Simulation summary

| formula | symmetry | method | Φ (lowest-energy face, lowest-energy termination) [eV] |
|---|---|---|---|
| Cs2Ba4Sc20Hf2Ge6N17 | I4/mmm | DFT (r2SCAN) | 0.94 |
| BaTa18Mo16As4 (barium tantalum molybdenum arsenide) | P4/mmm | r2SCAN+rVV10 | 2.07 |